Task: estimate the r2SCAN meta-GGA result for HoAgSe2 (space group I4_1md, tetragonal).
Answer: m*_DOS (electrons) 0.23 m0, conduction band effective density of states N_c at room temperature 2.8e+18 per cm³, energy of the next conduction band above the lowest one 0.24 eV, hole mass 0.49 m0, density of states effective mass of holes 1.6 m0 and VB effective density of states at room temperature 5.2e+19 per cm³

Task: estimate the r2SCAN+rVV10 result for RbKNa2S2 (space group P4mm, tetragonal).
Answer: calculated energy band gap 3.00 eV

Task: estimate the r2SCAN meta-GGA result for NdNiSn (space group Pnma).
Answer: shortest Ni–Sn bond length 2.64 Å and shortest Nd–Ni bond length 3.04 Å

Task: estimate the r2SCAN meta-GGA result for Mg3Au4Ga7 (space group C2/m).
Answer: DOS(E_F) (with SOC) 0.29 per eV per atom

Q: What does r2SCAN meta-GGA give for ordered Zr2.5Ti0.5In2 (space group P4/mmm, tetragonal)?
A: The DOS(E_F) is 0.87 per eV per atom.

Q: What does r2SCAN meta-GGA give for SrPd2InSn (space group P21/m)?
A: The Sn 5s orbital occupancy per atom is 1.5, the centroid of the occupied Sn 5s PDOS (E_F = 0) is -7.63 eV, the Sn 5p orbital occupancy per atom is 3.0 and the centroid of the occupied Sn 5p PDOS (E_F = 0) is -2.76 eV.

Task: estimate the r2SCAN meta-GGA result for La2Pd5Ga5 (space group Pmmm, orthorhombic).
Answer: mean Bader atomic volume of lanthanum 21.5 Å3, mean Bader atomic volume of palladium 19.0 Å3 and mean Bader atomic volume of gallium 16.5 Å3

Task: estimate the r2SCAN meta-GGA result for CaSn3 (space group Pm-3m, cubic).
Answer: imaginary part of the interband dielectric function at 0.5 eV 203, imaginary part of the interband dielectric function at 0.75 eV 140, imaginary part of the interband dielectric function at 1 eV 87, imaginary part of the interband dielectric function at 1.25 eV 47, imaginary part of the interband dielectric function at 1.5 eV 39 and imaginary part of the interband dielectric function at 2 eV 19